Computed values

We ran r2SCAN-D4//ωB97X-D3(BJ) on the product complex of the gas-phase reaction Ru(cyclo[CHCHCHCHN])(EtCp) + SiH(NH2)3 → RuH(EtCp) + Si(NH2)3(cyclo[NCHCHCHCH]) (singlet; second reactant: a molecular model of a hydride on nitride; surface modeled: silicon nitride) (remark: not checked against measurements) and found that its H − H(separated reactants) at 298 K is 5.5 kJ/mol. When the exit-channel complex of the gas-phase TaCl5 + Al(CH3)3 → Ta(CH3)Cl4 + Al(CH3)2Cl ligand exchange (multiplicity: singlet) is calculated with ωB97M-V//ωB97X-D3(BJ) (remark: not checked against measurements), the H − H(separated reactants) at 298 K is -127.2 kJ/mol. When the product complex of the gas-phase ligand exchange Cu(dmap)2 + Si2H6 → CuH(dmap) + CH3N(CH3)CH2CH(CH3)OSiH2SiH3 (doublet; dmap: 1-dimethylamino-2-propoxide) is calculated with r2SCAN-D4//ωB97X-D3(BJ) (remark: not checked against measurements), the H − H(separated reactants) at 298 K is -25.8 kJ/mol. We ran PW6B95-D3(BJ)//ωB97X-D3(BJ) on the product complex of the gas-phase ligand exchange HfF4 + SiH2Cl2 → HfHF3 + SiHCl2F (singlet) (remark: not checked against measurements) and found that its H − H(separated reactants) at 298 K is 45.0 kJ/mol. When the entrance-channel complex of the gas-phase MoO2F2 + AlH(CH3)2 → MoH(O)2F + Al(CH3)2F exchange reaction (multiplicity: singlet) is calculated with r2SCAN-D4//ωB97X-D3(BJ) (remark: not checked against measurements), the H − H(separated reactants) at 298 K is -141.2 kJ/mol. We ran PBE0-D3(BJ)//ωB97X-D3(BJ) on an intermediate in the gas-phase exchange of ligands between MoBr4 and AlCl3 to give MoBr3Cl and AlBrCl2 (triplet state, old and new bonds both present) (remark: not checked against measurements) and found that its H − H(separated reactants) at 298 K is -79.2 kJ/mol. We ran ωB97M-V//ωB97X-D3(BJ) on the pre-reaction complex for the gas-phase abstraction reaction RuCl4 + H → RuCl3 + HCl (total electron spin 1/2) (remark: not checked against measurements; a ground state's spin is unsure; spin-contaminated) and found that its H − H(separated reactants) at 298 K is -115.7 kJ/mol. We ran PBE0-D3(BJ)//ωB97X-D3(BJ) on the product complex of the gas-phase reaction Hf(N(CH3)2)4 + cyclo[NHSiH2NHSiH2] → Hf(cyclo[NSiH2NHSiH2])(N(CH3)2)3 + HN(CH3)2 (singlet; second reactant: a molecular model of a silazane ring of two Si; surface modeled: silicon nitride) (remark: not checked against measurements; a structure keeps a stray imaginary mode) and found that its H − H(separated reactants) at 298 K is -98.4 kJ/mol. We ran r2SCAN-D4//ωB97X-D3(BJ) on the product complex of the gas-phase reaction Si(CH3)2(N(CH3)2)2 + HOSiH2OSiH2OH → Si(CH3)2(N(CH3)2)(OSiH2OSiH2OH) + HN(CH3)2 (singlet; second reactant: a molecular model of a pair of neighbouring silanols; surface modeled: silica) (remark: not checked against measurements) and found that its H − H(separated reactants) at 298 K is -137.4 kJ/mol. When the product complex of the gas-phase reaction Hf(N(CH3)2)3Cp + Si(NH2)4 → Hf(NHSi(NH2)3)(N(CH3)2)2Cp + HN(CH3)2 (singlet; second reactant: a molecular model of an amino group; surface modeled: silicon nitride) is calculated with PW6B95-D3(BJ)//ωB97X-D3(BJ) (remark: not checked against measurements), the H − H(separated reactants) at 298 K is -60.2 kJ/mol. We ran PW6B95-D3(BJ)//ωB97X-D3(BJ) on the reactant complex (RC) for the addition reaction RuOF4 + CH3OH → Ru(CH3O)(OH)F4 in the gas phase (multiplicity: singlet) (remark: not checked against measurements) and found that its H − H(separated reactants) at 298 K is -42.5 kJ/mol. When an intermediate of the gas-phase reaction SiCl(CH3)3 + Si(NH2)4 → Si(CH3)3(NH2) + SiCl(NH2)3 (singlet, whose only reacting bonds are the old Si-N and the new Si-N; second reactant: a molecular model of an amino group; surface modeled: silicon nitride) is calculated with PW6B95-D3(BJ)//ωB97X-D3(BJ) (remark: not checked against measurements), the H − H(separated reactants) at 298 K is 10.4 kJ/mol. We ran PW6B95-D3(BJ)//ωB97X-D3(BJ) on the product complex of the gas-phase protolysis Mo(N(CH3)2)4 + CH3OH → Mo(N(CH3)2)3(CH3O) + HN(CH3)2 (multiplicity: singlet) (remark: not checked against measurements) and found that its H − H(separated reactants) at 298 K is -53.4 kJ/mol. When the reactant complex of the gas-phase ligand exchange Ir(acac)(cod) + AlH3 → IrH(cod) + AlH2(acac) (singlet; acac: acetylacetonate, cod: 1,5-cyclooctadiene) is calculated with ωB97M-V//ωB97X-D3(BJ) (remark: not checked against measurements), the H − H(separated reactants) at 298 K is -72.4 kJ/mol. We ran ωB97M-V//ωB97X-D3(BJ) on the reactant complex of the gas-phase addition MoO2Br2 + HCHO → Mo(HCOO)(OH)Br2 (singlet) (remark: not checked against measurements) and found that its H − H(separated reactants) at 298 K is -31.8 kJ/mol. When an intermediate of the gas-phase ligand exchange Ir(acac)(CO)2 + BH3 → IrH(CO)2 + BH2OC(CH3)(CHC(CH3)(O)) (singlet, with both the old and the new bonds; acac: acetylacetonate) is calculated with r2SCAN-D4//ωB97X-D3(BJ) (remark: not checked against measurements), the H − H(separated reactants) at 298 K is -64.2 kJ/mol.